| Crystal | Symmetry | System | Method | Remark | Elastic-constant Debye temperature T_D [K] | expt. |
|---|---|---|---|---|---|---|
| Zn₄SSe₂Te | #121 | - | PBEsol | - | 273.7 | - |
| TlKGe₂H₆ | #6 | - | HSE06 | - | 132.2 | - |
| LiI | P63/mmc | - | vdW-DF2 | - | 160.4 | LiI (NaCl structure, Fm-3m): Debye temperature = 177 K (298 K, from elastic constants, from room-temperature elastic constants) |
| TiPt2Al | P4/mmm | - | HSE06 | - | 352.9 | - |
| Li3NbO4 | C2/m | - | PBEsol | - | 552.7 | - |
| Ni₄EuSb₂ | #140 | - | MACE-MPA-0 (machine-learned potential) | - | 261.0 | - |
| AlRuMg | #38 | - | PBEsol | - | 441.2 | - |
| LaMgPS | R-3m | - | PBEsol | - | 312.9 | - |
| HfMo5 | Cmmm | on the lattice of TiMo5 | r2SCAN | - | 425.5 | - |
| CdAg₂GeS₃Se | #8 | - | PBEsol | - | 212.9 | - |
| Ti5Ga | Cmmm | - | HISS | - | 457.8 | - |
| LuFeSi | P4/nmm | - | r2SCAN | - | 373.1 | - |
| SnNb₅ | #65 | - | r2SCAN | - | 313.9 | - |
| TaTl₂RbSe₄ | #121 | - | r2SCAN | - | 100.8 | - |
| CeNF | #166 | in the unit cell of ThNF | HSE06 | - | 252.8 | - |
| BaCa2Cd | Cmcm | - | HSE06 | - | 150.5 | - |
| Ac2SeTeH2 | P-3m1 | - | PBEsol | - | 269.6 | - |
| V₂WHfC₄ | #12 | - | PBEsol | - | 663.8 | - |
| BaLaFeSnO6 | Pc | on the lattice of SrLaFeSnO6 | PBEsol | - | 457.1 | - |
| CoTa | #62 | - | r2SCAN | - | 341.5 | - |
| VScNO | #123 | - | PET-OMat-S (machine-learned potential) | - | 713.3 | - |
| Al4MnPd5 | P4/mmm | - | PBEsol | not the ground state | 336.8 | - |
| Mo₅Ti | #65 | - | r2SCAN | - | 453.6 | - |
| LaAuCu2 | R3m | - | SevenNet-l3i5 (machine-learned potential) | - | 184.9 | - |